DFT results

amorphous Ga₂O₃, Ga atom (bonded to 4 O; 3.92 Å from the defect) at an O vacancy holding one H (charge +1; as H on metal; the missing O was bonded to 4 Ga; nearest metals Ga at 1.8 Å, Ga at 2.1 Å, Ga at 2.2 Å, Ga at 2.3 Å and Ga at 3.4 Å) by LAK on r2SCAN geometries (remark: such values missed their lab check; a learned potential made the glass) → gallium-71 quadrupolar coupling C_Q 11.2 MHz
the aqueous cleavage of the Si-N bond of SiH2(NH2)-NHSiH3 (a cluster model of hydrogen-rich nitride or polysilazane) by HF, 3 further explicit waters, etchant at 1 mol/L, associative path by LC-ωPBE-D3(BJ)/SMD//B3LYP-D4 (remark: this method missed its lab check; the change with temperature is unreliable; probably overstates the barrier, as another protonated group would leave first; ωB97M-V's Si-N barriers are far below those from measured etch rates) → log10 k (Eyring, per bond, k in s⁻¹, 80 °C, 1 M etchant) 4.0
anatase (TiO₂)_8 containing 2 substitutional Te at Ti positions, SG P1̄, 1 SQS cell, unstressed by r2SCAN+rVV10 (remark: not checked against measurements) → shortest lattice parameter 3.773 Å, length of the second-longest cell vector 3.864 Å, length of the longest cell axis 10.745 Å, cell volume divided by the number of formula units 38.68 Å³, maximum atomic displacement from ideal positions 0.86 Å
fluorine substituting for oxygen in amorphous indium gallium zinc oxide (In:Ga:Zn = 2:1:1), E_F at CBM, vs. ½F₂ and ½O₂, original O-site coordination: 1 Zn (1.94 Å) + 3 In (2.12, 2.14, 2.19 Å) by DD-PBE0 (remark: a learned potential made the glass; not checked against measurements; one site in one model) → E_form, charge state +1 -0.28 eV
diamond-cubic Ge (Fd3̄m), defect pair of N on a lattice site and Si on a lattice site, at the measured lattice, charge 0, Cs symmetry, local vibrational mode: the 2nd highest of 5 by r2SCAN → change in harmonic vibrational frequency on ¹⁵N labelling of the ¹⁴N atom of the defect -14.1 1/cm, isotopic shift Δν in the harmonic approximation (³⁰Si relative to ²⁸Si at the Si atom of the defect) -1.4 1/cm
amorphous Si3N4 with 4.3 NH2 and 4.3 NH per nm², inhibitor layer of trimethoxy(phenyl)silane (bound by SiPh(OMe)3 + H* → SiC8H11O2* + CH4O), 1.16 nm² cell by optB88-vdW//r2SCAN+rVV10 (remark: r2SCAN+rVV10 missed its lab check on layers' densities and losses; one patch of a glass that a learned potential made; the slab has a lower form; this layer may not form) → incremental reaction energy per molecule from 0 to 0.9 molecules per nm² -0.62 eV, incremental reaction energy per molecule from 0.9 to 1.7 molecules per nm² -0.57 eV, incremental reaction energy per molecule from 1.7 to 2.6 molecules per nm² 0.39 eV
the gas-phase dissociation MgF(NH2)⁺ → MgF⁺ + NH2 by ωB97M-V//ωB97X-D3(BJ) (remark: not checked against measurements) → fragmentation energy at 0 K 2.36 eV
amorphous SiO₂ film surface with an areal OH density of 4.1/nm², reaction O-H* + Hf(MeCp)2Me(OMe) → O-Hf(MeCp)2(OMe)* + CH4 (Hf(MeCp)2Me(OMe) = methoxo(methyl)bis(methylcyclopentadienyl)hafnium) at a full inhibitor layer of (dimethylamino)trimethylsilane (bound by SiMe3(NMe2) + H* → SiC3H9* + C2H7N; 2.8 per nm²), less one molecule per cell,, 1.45 nm² periodic slab, gas held at 10 Pa by transition-state theory on ωB97M-V//r2SCAN+rVV10 (remark: not checked against measurements; one patch of a glass that a learned potential made; the slab has a lower form; with estimated vibrations) → log10 of the net rate per site in s⁻¹ at 150 °C, ignoring competing reactions -6.8, log10 of the net rate per site in s⁻¹ at 250 °C, ignoring competing reactions -6.2, log10 of the net rate per site in s⁻¹ at 350 °C, ignoring competing reactions -5.8